Crystal & Space group & Case & Theory & Volume per atom [Å³/atom] \\
\hline
tetragonal WPtAg & P4/nmm, tetragonal & biaxially strained by -1.2% in the (001) plane & EAM (force field) & 16.3 \\
AgInTeSe & P1 & - & PET-OMAD-S (machine-learned potential) & 23.9 \\
SrTe2 & C2/c & - & PBEsol & 35.1 \\
tetragonal LaP$_2$O$_4$I & P4/mmm, tetragonal & - & r2SCAN & 15.8 \\